- rhombohedral LaAlO$_3$, Ag-for-Al substitution: r²SCAN (remark: the spin is unsure) no. of unpaired electrons for defect charge +2 0.0, no. of unpaired electrons for defect charge +1 1, no. of unpaired electrons for defect charge 0 2, no. of unpaired electrons for defect charge -1 1, no. of unpaired electrons for defect charge -2 0.0, local magnetic moment on the Ag atom in charge state +1, within its PAW sphere 0.35 μB
- SnO2 [P42/mnm], rutile-type structure, in shear on (010) along [001], other stresses relaxed: r²SCAN lowest phonon frequency on a small supercell's q-grid at shear strain γ = 38.5% (zone-center acoustic modes omitted, negative for an unstable mode) 0.71 THz
- GaAs(110) + 13.3 O/nm² (adsorbed on the bare surface), 1.35 nm² cell: r2SCAN+rVV10 (remark: a rebuilt layer, which a real surface needn't reach; this method missed its lab check on level shifts) change in vacuum level on surface modification, aligned to the potential in the slab interior 0.39 eV
- wurtzite AlN [P6$_3$mc], S–Zn defect pair (S$_{N}$–Zn$_{Al}$), charge +1, spin 1/2, about Cs symmetry, nucleus: Zn with 3 N at 1.91 to 2.14 Å and 1 S at 2.23 Å, part of the defect, 2.14 Å from the atom with the most spin: DD-PBE0 on HSE06 geometries (remark: the sign means little, as η is near 1) ⁶⁷Zn electric quadrupole coupling e²qQ/h -45.0 MHz
- β-Si3N4(0001) with 6.0 NH2 and 6.0 NH per nm², reaction N-H* + AlMeCl2 → N-AlCl2* + CH4 (first ligand exchange), 1.50 nm² cell: r2SCAN+rVV10 TS bond length of the new H-C bond 1.42 Å, TS bond length of the new Al-N bond 1.84 Å, TS bond length of the scissile N-H bond 1.39 Å, TS bond length of the scissile Al-C bond 2.12 Å, lower bound for the imaginary frequency ν‡ at the saddle point 1393 cm⁻¹
- extra O atom at an interstitial site near the amorphous HfO$_2$/amorphous InGa$_3$Zn$_2$O$_8$ interface, 3.4 Å into the amorphous HfO2 from interface 2, bonded to 2 Hf + 1 O at charge +2, bonded to 3 Hf at charge -2: r²SCAN (remark: one site in one model; includes a wider rearrangement of the stack; the defect moves or rebonds away from this site; not converged with the cell's size; its depth differs with its charge; the same calculation in HSE06 missed its lab check) effective correlation energy U for defect charge q = 0 0.15 eV
- O vacancy decorated with NH near the interface of amorphous HfO$_2$ on amorphous In$_2$O$_3$, 5.4 Å into the amorphous HfO2 from interface 1: TASK (remark: one site in one model; shallow levels aren't counted; the passivant doesn't stay bonded at the defect; includes a wider rearrangement of the stack; a more oxidized form may be more stable; its depth differs with its charge) preferred charge state for a Fermi level at the valence band top of amorphous In$_2$O$_3$ 6 e
- the gas-phase dissociation Pt(NH2)(acac)⁻ → Pt(NH2)⁻ + acac, acac: acetylacetonato: ωB97M-V//ωB97X-D3(BJ) (remark: not checked against measurements) D(0 K) 3.26 eV
- hydroxylated wurtzite ZnO(0001) surface with 5.6 OH per nm² in bridge sites, surface Zn atom (bonded to 4 O, and to O of the adsorbate; 1.1 Å below the adsorbate-free surface's top heavy atom; one of 2 alike) beside the adsorbed product of the step OH* + EtOH → OEt* + H2O, coverage 0.92 per nm²: r2SCAN ΔSCF on r2SCAN+rVV10 geometries (remark: the slab has an unscreened polarization field; the slab's own field lowers the top's lines by roughly 0.2 eV against the substrate's; its calibration, in a metal, may not carry over; the product may have lower forms) binding energy E$_b$ of the zinc 2p3/2 level with respect to the vacuum level of the surface without adsorbates (calibrated to one measured line) 1024.48 eV
- OH-terminated α-cristobalite SiO$_2$(101) with 4.9 OH nm⁻² as single silanols, reaction Sn-O-H* + ZrCl4 → Sn-O-ZrCl3* + HCl (next cycle's ligand exchange; following O-H* + SnCl4 → O-SnCl3* + HCl and then O-SnCl3* + H2O → O-SnCl2(OH)* + HCl and then O-SnCl2(OH)* + H2O → O-SnCl(OH)2* + HCl and then O-SnCl(OH)2* + H2O → O-Sn(OH)3* + HCl; the grafted Sn is bonded to one O and one OH of the surface), 1.63 nm² cell: r2SCAN+rVV10 (remark: the starting surface has a lower form) ZPE contribution to E$_a$ (from the adsorbed state) -0.12 eV, change in zero-point energy from the separated reactants to the transition state -0.08 eV, zero-point energy correction to the reaction energy (separated reactants to separated products) -0.12 eV
- unmodified NiAl (110) surface, ordered monolayer of the carboxylic acid C3H6O2 (R-COOH → RCOO* + ½ H2, R = ethyl), 4.33 molecules per nm², 1 per cell: BEEF-vdW on rev-vdW-DF2 geometries (remark: not checked against measurements) grafting energy per molecule from the vapour onto the ungrafted surface (favourable when negative) -1.47 eV, work function of the surface without the monolayer 4.93 eV
- amorphous InGaO_x (In/Ga = 1/1), H atom (neighbours Ga at 1.64 Å (which has 3 O), In at 1.85 Å (3 O); nearest O at 2.69 and 2.73 Å) at an O vacancy holding one H (charge -1; as H on metal; the missing O was bonded to 1 In and 2 Ga; nearest metals Ga at 1.7 Å, In at 2.0 Å, Ga at 3.0 Å, Ga at 3.5 Å and Ga at 3.5 Å): r²SCAN (remark: such values missed their lab check, which had only other elements; a learned potential made the glass; it may ionize in a larger cell; metals trap two of the electrons, and in HSE06 such forms are almost never as stable as charge +1; includes a lasting rearrangement of the glass) ²H QCC (C_Q) 0.085 MHz, electric-field-gradient (EFG) asymmetry η 0.25
- Br-adsorbed Ag(111) (θ = 13.9 Br/nm², initially adsorbate-free surface), reaction 1/2 Br2(g) → Br(surface), 0.86 nm² cell: RPBE//r2SCAN+rVV10 (remark: r2SCAN+rVV10 missed its lab check; a rebuilt layer, which a real surface needn't reach) cumulative average reaction energy up to this coverage, starting from zero -0.78 eV, average reaction energy from 10.4 per nm² to this coverage -0.71 eV
- monoclinic HfO$_2$(001) after amination, with bridge-bonded NH$_2$ at 3.8 nm⁻² and bridge-bonded OH at 3.8 nm⁻², surface N atom (bonded to 2 H and Hf, and to F of the adsorbate; 1.1 Å above the adsorbate-free surface's top heavy atom) beside reacted F2 (split into F (on N) and F (on Hf)), coverage 0.95 per nm²: r2SCAN+rVV10 (remark: the surface is metastable, as it has a lower form; other products may be lower) d(N–H) 1.02 Å, d(N–Hf) 2.41 Å, N(surface)-F(adsorbate) bond distance 1.43 Å
- individual Mg atom on an uncovered TiN(100) substrate: r2SCAN+rVV10 (remark: this method missed its lab check on metal adatoms; the program warned about an electronic state) E$_b$ of the adatom relative to the free atom (negative = bound) -0.831 eV
- ordered Hf$_{0.5}$Zr$_{0.5}$O$_2$ [Pc], La–vacancy defect pair (La$_{Hf}$–V$_{O}$), polar orthorhombic phase, Hf and Zr in alternate (001) planes, charge 0, spin 1/2, on the O site with 2 Hf and 1 Zr at a mean 2.11 Å, about C1 symmetry, nucleus: O with 2 Hf at 2.12 to 2.24 Å and 2 Zr at 2.15 to 2.20 Å, 2.2 Å from the atom with the most spin: HSE06 p-orbital spin population in the atom's PAW sphere 0.005 electrons
- low-density a-InGaZnO$_4$ containing one V_O, ρ = 5.24 g cm⁻³, 168-atom sample no. 6: HISS + transition-state theory with r2SCAN prefactors (remark: a learned potential made the glass; not checked against measurements; corrected for the glass's own relaxation) log10 of the diffusion pre-exponential factor D$_0$ in cm²/s, charge state +2, 100 to 400 °C 0.7
- hexagonal BN, C–C defect pair (C$_{N}$–C$_{N}$), at the measured lattice, charge +1, spin 1/2, about C2v symmetry, nucleus: N with 3 B at 1.44 Å, 2.59 Å from the atom with the most spin: PBEsol on HSE06 geometries isotropic hyperfine parameter A$_{iso}$ of ¹⁴N 2.21 MHz, dipolar hyperfine coupling T of ¹⁴N (A∥ = A$_{iso}$ + 2T) 5.25 MHz, ¹⁴N quadrupole coupling constant e²qQ/h 1.17 MHz, N↑ − N↓ in the atom's Voronoi cell 0.101 electrons
- reaction Si2H6* + Cl* → SiH3SiH2* + HCl* on Ni-terminated δ-Ni2Si(100) (axes b < a < c) precovered with 5.7 Cl per nm², 1.05 nm² cell: RPBE//rev-vdW-DF2 (remark: not checked against measurements; the layer rearranges into a higher form than its reference, and a lower one may exist; it may split as it lands; an adsorbed state may be short-lived; an adsorbate has partly split) reaction energy with each species adsorbed separately 0.37 eV
- clean Mo(110), Cl atom (bonded to Si) of intact adsorbed SiH3Cl, coverage 0.89 per nm²: PBEsol ΔSCF on r2SCAN+rVV10 geometries (remark: its lab check passed, but had no case like this; at best metastable, as a reacted form is lower) E$_B$(Cl 2p3/2) (E$_F$ = 0, calibrated to one experimental line) 199.31 eV
- a-InGaZnO (In:Ga:Zn = 1:3:6), O atom (bonded to 1 Ga and 2 Zn; 2.94 Å from the defect) at an O vacancy (charge 0; the missing O was bonded to 2 Ga and 1 Zn; nearest metals Ga at 1.0 Å, Ga at 2.0 Å, Zn at 2.4 Å, Zn at 3.1 Å and Zn at 3.6 Å): r²SCAN (remark: such values missed their lab check; a learned potential made the glass) C_Q(¹⁷O) 4.67 MHz, electric-field-gradient (EFG) asymmetry η 0.58
- hexagonal La$_2$O$_3$ [P$\bar{3}$m1], Ge–Y defect pair (Ge$_{La}$–Y$_{La}$), charge 0, spin 1/2, about Cs symmetry, nucleus: O with 1 Ge at 1.92 Å, 2 La at 2.47 Å and 1 Y at 2.51 Å, 1.92 Å from the atom with the most spin: r2SCAN on HSE06 geometries (remark: this charge is never the stable one; in a test radical the isotropic part was over 25% off the all-electron value) ¹⁷O Fermi contact term -103 MHz, A$_{dip}$(¹⁷O) (A∥ = A$_{iso}$ + 2A_dip) -20.7 MHz
- ZnEt2 adsorbed on bare tetragonal SrTiO3(001), SrO-ended, coverage 0.83 per nm², intact: RPBE-D3//r2SCAN+rVV10 (remark: not checked against measurements; the real surface's reconstruction is left out) adsorption energy E$_{ads}$ (negative = exothermic) -1.24 eV
- amorphous InGaO_x (In/Ga = 3/1), O atom (bonded to 2 In and 1 Ga; 3.99 Å from the defect) at an O vacancy (charge +2; the missing O was bonded to 3 In and 1 Ga; nearest metals In at 2.2 Å, Ga at 2.2 Å, In at 2.3 Å, In at 2.5 Å and In at 3.3 Å): LAK on r2SCAN geometries (remark: such values missed their lab check; a learned potential made the glass; the structure isn't a minimum in HSE06) C_Q(¹⁷O) 3.44 MHz
- Ti$_2$CN [I4$_1$/amd], diffusion of interstitial F, at rest F takes a site of N and pushes that atom out, in the fastest direction, along [001], under 1 bar each of HF and H2, as if the solution stayed dilute and no compound formed: RPBE + harmonic transition-state theory on rescaled r2SCAN geometries and vibrations (remark: not checked against measurements; the lowest interstitial has a host atom off its site, which may take a high barrier to reach; in the undisturbed crystal it would dissolve less, bind to vacancies much more strongly and perhaps move faster; reaching this path from the most stable site may cost more) base-10 logarithm of the permeability in atoms per meter per second at 100 °C -65.1, base-10 logarithm of the permeability in atoms per meter per second at 400 °C -28.3, base-10 logarithm of the permeability in atoms per meter per second at 800 °C -11.2
- TiSi$_2$ [Cmcm], solute V atoms, rich limits set by the pure elements or spontaneous vacancies, ignoring other compounds: optB86b-vdW on r2SCAN geometries (remark: the same calculation in r2SCAN missed its lab check; this route is in doubt) Q (V_Ti mechanism, equilibrium, Ti-rich, from the most stable site) 8.52 eV, activation energy for Ti-vacancy-mediated diffusion at equilibrium under Si-rich conditions, referenced to the most stable site 5.69 eV
- diamond cubic Si [Fd$\bar{3}$m], Bi–Sb defect pair (Bi$_{Si}$–Sb$_{Si}$), net spin 1 μB at charge +1 and 0 μB at charge 0: DD-r2SCAN (remark: it has rearranged away from the named sites; the pair isn't bound at some charges; such values missed their lab check) relaxation energy in charge state +1, from the equilibrium geometry of charge state 0 0.41 eV
- a-InGaZnO (In:Ga:Zn = 5:1:6), O atom (bonded to 2 In, 1 Ga and 1 Zn; 2.63 Å from the defect) at interstitial H (charge -1; as a hydroxyl; nearest metals In at 2.6 Å, In at 2.6 Å, In at 2.6 Å, Ga at 2.7 Å and Zn at 2.9 Å): r²SCAN (remark: such values missed their lab check; a learned potential made the glass; it may ionize in a larger cell; metals trap two of the electrons, and in HSE06 such forms are almost never as stable as charge +1; includes a lasting rearrangement of the glass) C_Q(¹⁷O) 3.61 MHz, electric-field-gradient (EFG) asymmetry η 0.59
- β-SiC, Rh-for-Si substitution, 3C polytype, charge 0, spin 1/2, about C3v symmetry, nucleus: C with 3 Si at 1.86 Å and 1 Rh at 2.03 Å, 2.03 Å from the atom with the most spin: PBEsol on HSE06 geometries ¹³C Fermi contact term a 6.20 MHz, b(¹³C) (where A∥ = a + 2b) 10.4 MHz, N↑ − N↓ in the atom's Voronoi cell 0.107 electrons
- Ti$_5$Si$_3$ [P6$_3$/mcm], diffusion of interstitial Fe: optB86b-vdW on r2SCAN geometries (remark: not checked against measurements) energy barrier for migration parallel to [001] 0.30 eV, migration barrier in all three dimensions 2.14 eV, dissolution energy of Fe at the rate-limiting saddle point (reference: bulk iron) 1.09 eV
- gaseous AsH2(NiPr2), name: (diisopropylamino)arsine: ωB97M-V//ωB97X-D3(BJ) (remark: not checked against measurements; spin-contaminated; the ion is at best metastable) vertical detachment energy of the anion 1.09 eV
- amorphous In-Ga oxide (In:Ga = 1:2), O atom (bonded to 2 In and 2 Ga; to 1 In and 2 Ga without the defect; 2.58 Å from the defect) at an O vacancy holding one H (charge +1; as H on metal; the missing O was bonded to 1 In and 3 Ga; nearest metals Ga at 1.9 Å, Ga at 1.9 Å, Ga at 2.2 Å, In at 2.3 Å and Ga at 3.4 Å): HSE06 on r2SCAN geometries (remark: such values missed their lab check; a learned potential made the glass) C_Q(¹⁷O) -1.35 MHz